Simulation summary

1. monoclinic Au2Pd6Mo (space group C2/m): PBEsol density 13.83 g/cc, mean nearest-neighbour distance 2.715 Å, a-axis length 8.766 Å, cell parameter along the b axis 3.945 Å, c-axis length 8.264 Å, cell angle beta (conventional cell) 108.6 degrees
2. monoclinic CdZnPbHgS4 (space group Cm): HSE06 density 5.761 g/cc, mean nearest-neighbour distance 2.489 Å, a-axis length 14.40 Å, cell parameter along the b axis 4.085 Å, c-axis length 7.015 Å, cell angle beta (conventional cell) 94.12 degrees
3. spinel Cr2CdSe4 (space group Fd-3m): PBEsol density 5.795 g/cc, mean nearest-neighbour distance 2.529 Å, a-axis length 10.69 Å, mean bond length between the Se site and its 4 nearest neighbours 2.538 Å [lab value: density 5.68 g/cm³ (spinel), a = 10.721 Å (spinel)]
4. trigonal Sn2WTaS8 (space group P3m1): r2SCAN+D3(BJ) density 5.785 g/cc, mean nearest-neighbour distance 2.511 Å, a-axis length 3.404 Å, c-axis length 24.57 Å, mean bond length between the Sn site and its 6 nearest neighbours 2.548 Å
5. trigonal W2NbTaSe6Te2 (space group P3m1): r2SCAN+rVV10 density 8.388 g/cc, mean nearest-neighbour distance 2.604 Å, a-axis length 3.469 Å, c-axis length 52.05 Å, mean bond length between the W site and its 6 nearest neighbours 2.562 Å
6. tetragonal Lu5Se4O (space group I4/mmm): r²SCAN density 9.690 g/cc, mean nearest-neighbour distance 2.587 Å, a-axis length 3.846 Å, c-axis length 27.96 Å, mean bond length between the O site and its 6 nearest neighbours 2.536 Å
7. orthorhombic Ni4Fe5Si3 (space group Imm2), 83% unlike-species pairs, Imm2 ordering: PBEsol density 7.910 g/cc, mean nearest-neighbour distance 2.377 Å, a-axis length 3.894 Å, cell parameter along the b axis 11.68 Å, c-axis length 5.523 Å
8. cubic Zn4NbSc (space group F-43m): r²SCAN density 7.056 g/cc, mean nearest-neighbour distance 2.691 Å, a-axis length 7.218 Å, mean bond length between the Sc site and its 16 nearest neighbours 3.026 Å
9. tetragonal Sn2AgPdCa (space group I-4m2): r²SCAN density 6.904 g/cc, mean nearest-neighbour distance 2.860 Å, a-axis length 4.580 Å, c-axis length 11.28 Å, mean bond length between the Sn site and its 5 nearest neighbours 2.715 Å
10. Ca3In2O6 (space group I4/mmm): HSE06 density 4.625 g/cc, mean nearest-neighbour distance 2.120 Å, a-axis length 4.058 Å, c-axis length 19.44 Å, mean bond length between the In site and its 5 nearest neighbours 2.068 Å
11. AgSbO2 (space group R-3m): r²SCAN density 7.024 g/cc, mean nearest-neighbour distance 2.050 Å, a-axis length 3.284 Å, c-axis length 19.86 Å, mean bond length between the Ag site and its 6 nearest neighbours 2.330 Å
12. monoclinic ZnMg3Se3Te (space group Pm): r²SCAN density 3.861 g/cc, mean nearest-neighbour distance 2.542 Å, a-axis length 6.899 Å, cell parameter along the b axis 4.260 Å, c-axis length 7.357 Å, cell angle beta (conventional cell) 90.29 degrees